First-principles data

With r²SCAN with HSE06 band edges, we obtain for the B self-interstitial in cristobalite-type BAsO$_4$ (remark: further charges may be stable) a zero-phonon energy for hole capture at a centre of charge 0 of 4.59 eV, a lattice reorganization energy λ (h⁺ capture, initial q = 0) of 1.17 eV, an average vibrational quantum for hole capture by a center of charge 0 of 66 meV, a classical activation barrier to radiationless hole capture at a centre of charge 0 of 2.49 eV, a peak photon energy emitted if hole capture by the 0 charge state is radiative of 3.42 eV and a luminescence band width at 300 K for capture of a hole by the defect with charge 0 of 0.71 eV.

With r²SCAN with HSE06 band edges, we obtain for W on Nb's site in BaNbSbO6 in P-31c a zero-phonon energy for hole capture at a centre of charge 0 of 3.40 eV, a lattice reorganization energy λ (h⁺ capture, initial q = 0) of 0.63 eV, an average vibrational quantum for hole capture by a center of charge 0 of 70 meV, a Huang–Rhys factor (lower bound) for hole capture in the 0 charge state of 9.1, a classical activation barrier to radiationless hole capture at a centre of charge 0 of 3.02 eV and a peak photon energy emitted if hole capture by the 0 charge state is radiative of 2.77 eV.

Calculations on the Hg self-interstitial in HgCdO$_2$ in C2/m, no. 12 with r²SCAN with HSE06 band edges (remark: further charges may be stable; The perfect crystal gains by a distortion that a defect or a carrier set off in another calculation, so it is probably unstable at 0 K, and these numbers are for the undistorted form) yield a zero-phonon energy for hole capture at a centre of charge 0 of 1.30 eV, a lattice reorganization energy λ (h⁺ capture, initial q = 0) of 0.25 eV, an average vibrational quantum for hole capture by a center of charge 0 of 35 meV, a peak photon energy emitted if hole capture by the 0 charge state is radiative of 1.05 eV and a luminescence band width at 300 K for capture of a hole by the defect with charge 0 of 0.29 eV.

With r²SCAN with HSE06 band edges, we obtain for a W atom occupying a Ta lattice site in double perovskite Sr$_2$ScTaO$_6$ in P2$_1$/c, no. 14 (remark: further charges may be stable) a zero-phonon energy for hole capture at a centre of charge 0 of 4.06 eV, a lattice reorganization energy λ (h⁺ capture, initial q = 0) of 0.97 eV, an average vibrational quantum for hole capture by a center of charge 0 of 86 meV, a peak photon energy emitted if hole capture by the 0 charge state is radiative of 3.09 eV and a luminescence band width at 300 K for capture of a hole by the defect with charge 0 of 0.70 eV.